First-principles data

PBEsol predicts that AgLi7O4 (Cm) has a crystallographic density D$_x$ of 3.327 g/cc, a mean nearest-neighbour distance of 1.952 Å, a lattice parameter along the a axis of 11.97 Å, a lattice parameter b of 3.248 Å, a c-axis lattice parameter of 5.741 Å and a β (conventional cell) of 99.73 °. PBEsol gives CsSn (#63) a crystallographic density D$_x$ of 4.393 g/cc, a mean nearest-neighbour distance of 3.387 Å, a lattice parameter along the a axis of 5.917 Å, a lattice parameter b of 14.19 Å, a c-axis lattice parameter of 4.533 Å and an average Sn-site bond length (2 nearest neighbors) of 2.839 Å. PBEsol predicts that Ga$_2$InN$_3$ (#12) has a crystallographic density D$_x$ of 7.740 g/cc, a mean nearest-neighbour distance of 2.123 Å, a lattice parameter along the a axis of 16.05 Å, a lattice parameter b of 3.080 Å, a c-axis lattice parameter of 5.449 Å and a β (conventional cell) of 109.3 °. LDA predicts that Ba$_2$FeI$_6$ (#225) (remark: doubtful) has a crystallographic density D$_x$ of 5.880 g/cc, a mean nearest-neighbour distance of 2.935 Å, a lattice parameter along the a axis of 10.72 Å and an average Ba-site bond length (12 nearest neighbors) of 3.792 Å.